DFT results

AuSb2P (space group Pmm2) | HSE | theoretical E_g^SOC 0.00 eV
PtMgCuO4 (space group Imma) | r²SCAN | atomic volume 11.2 Å3/atom